DFT results

CrAlCoBSe6 [P-1, #2] was studied in r2SCAN+rVV10, where its crystallographic density D_x equals 5.00 g/cm3, its decomposition energy (negative if stable) equals 139 meV/atom and its E_coh equals 3.98 eV atom⁻¹. Within r2SCAN meta-GGA, VNbO5 [P4/n, #85] is found to have a crystallographic density D_x of 4.03 g/cm3, a decomposition energy (negative if stable) of 7 meV/atom and an E_coh of 6.33 eV atom⁻¹. Within r2SCAN meta-GGA, IrMgSr2O6 [Fm-3m, #225] is found to have a crystallographic density D_x of 6.62 g/cm3, a decomposition energy (negative if stable) of -68 meV/atom and an E_coh of 5.26 eV atom⁻¹. Within r2SCAN meta-GGA, Bi2O3 (bismuth oxide) [Pnnm, #58] (without spin polarization) is found to have a crystallographic density D_x of 8.07 g/cm3 and an E_coh of 3.82 eV atom⁻¹. Experimentally, Bi2O3 (P21/c) has a cohesive energy of 3.61 eV per atom (heats of formation). Experimentally, Bi2O3 (monoclinic, P21/c) has a density of 9200 kg/m³. Within r2SCAN+D4, Ge2Sb4Se3 [P-3m1, #164] is found to have a crystallographic density D_x of 5.64 g/cm3, a decomposition energy (negative if stable) of 55 meV/atom and a DOS at E_F of 0.01 per eV per atom. Within r2SCAN meta-GGA, Co3Fe5 [P4/mbm, #127] is found to have a crystallographic density D_x of 8.31 g/cm3, a decomposition energy (negative if stable) of -1 meV/atom, an E_coh of 4.87 eV atom⁻¹ and a DOS at E_F of 0.25 per eV per atom. Bi2AgSbO6 [P2_1/c, #14] was studied in r2SCAN+rVV10, where its crystallographic density D_x equals 8.87 g/cm3, its decomposition energy (negative if stable) equals 32 meV/atom and its E_coh equals 4.11 eV atom⁻¹. GaPO4 (gallium phosphate) [I4_1, #80] was studied in r2SCAN meta-GGA, where its crystallographic density D_x equals 3.25 g/cm3, its decomposition energy (negative if stable) equals 233 meV/atom and its E_coh equals 5.01 eV atom⁻¹. In experiments on GaPO4 (α-quartz homeotype, P3121), the density is 3.57 g/cm³ (single crystal, 298 K). Within r2SCAN meta-GGA, Hf2W7Bi [P4/mmm] is found to have a crystallographic density D_x of 16.78 g/cm3, a decomposition energy (negative if stable) of 135 meV/atom, an E_coh of 7.04 eV atom⁻¹ and a DOS at E_F of 0.43 per eV per atom. Ga3Sr2Si4 [Ibam, #72] was studied in r2SCAN meta-GGA, where its crystallographic density D_x equals 4.20 g/cm3, its decomposition energy (negative if stable) equals 101 meV/atom, its E_coh equals 3.72 eV atom⁻¹ and its DOS at E_F equals 0.22 per eV per atom. Within r2SCAN meta-GGA, Sn2TlV9 [P-3c1, #165] is found to have a crystallographic density D_x of 7.77 g/cm3, a decomposition energy (negative if stable) of 57 meV/atom, an E_coh of 4.26 eV atom⁻¹ and a DOS at E_F of 0.59 per eV per atom. CaB2H8 [Fddd] was studied in r2SCAN meta-GGA, where its crystallographic density D_x equals 0.92 g/cm3, its decomposition energy (negative if stable) equals 300 meV/atom and its E_coh equals 3.11 eV atom⁻¹. In the lab, CaB2H8 (phase not stated) shows a density of 1.069 g/cm³. Within r2SCAN+U+rVV10, CoSbO6P [P1, #1] is found to have a crystallographic density D_x of 5.04 g/cm3. Within r2SCAN meta-GGA, TaAgBa2O5 [Cmmm, #65] is found to have a crystallographic density D_x of 7.31 g/cm3, a decomposition energy (negative if stable) of 40 meV/atom and an E_coh of 5.92 eV atom⁻¹. Within r2SCAN meta-GGA, ZrAu2PtO5 [Pm, #6] is found to have a crystallographic density D_x of 10.64 g/cm3, a decomposition energy (negative if stable) of 169 meV/atom, an E_coh of 4.92 eV atom⁻¹ and a DOS at E_F of 0.26 per eV per atom. Within r2SCANh, K10MgSc8GeS20 [P2/m] is found to have a crystallographic density D_x of 2.71 g/cm3 and a decomposition energy (negative if stable) of 55 meV/atom. Fe2TiSi [Fm-3m] was studied in r2SCAN meta-GGA, where its crystallographic density D_x equals 6.94 g/cm3, its decomposition energy (negative if stable) equals -36 meV/atom and its E_coh equals 5.19 eV atom⁻¹. Cu2PtTi [P2_1/m, #11] was studied in r2SCAN meta-GGA, where its crystallographic density D_x equals 11.29 g/cm3, its decomposition energy (negative if stable) equals -7 meV/atom, its E_coh equals 5.06 eV atom⁻¹ and its DOS at E_F equals 0.33 per eV per atom. W2FeMn4LiO12 [P1, #1] was studied in r2SCAN+U, where its crystallographic density D_x equals 6.29 g/cm3 and its decomposition energy (negative if stable) equals 20 meV/atom. Within r2SCAN+rVV10, GeMo2O7 [P2_1/c, #14] is found to have a crystallographic density D_x of 5.86 g/cm3, a decomposition energy (negative if stable) of 40 meV/atom, an E_coh of 5.62 eV atom⁻¹ and a DOS at E_F of 0.23 per eV per atom. rock-salt lithium bromide was studied in r2SCAN meta-GGA, where its crystallographic density D_x equals 3.51 g/cm3, its decomposition energy (negative if stable) equals 7 meV/atom and its E_coh equals 3.19 eV atom⁻¹. Experimentally, it has a density of 3.46 g/cm³ (theoretical density) and a cohesive energy of 622.48 kJ/mol (298.15 K, atomisation enthalpy at 298 K). Within r2SCAN meta-GGA, W3Nb6La2Te3O36 [P-3m1, #164] is found to have a crystallographic density D_x of 5.59 g/cm3 and an E_coh of 5.93 eV atom⁻¹. RuSnNi2O6 [P2_1/m, #11] was studied in r2SCAN+U+rVV10, where its crystallographic density D_x equals 6.83 g/cm3, its decomposition energy (negative if stable) equals 63 meV/atom and its DOS at E_F equals 0.12 per eV per atom. Within r2SCAN meta-GGA, Ca3As2 (calcium arsenide) [R-3c, #167] is found to have a crystallographic density D_x of 2.89 g/cm3 and an E_coh of 3.73 eV atom⁻¹. In experiments on Ca3As2 (phase not stated), the density is 3.031 g/cm³ (298 K).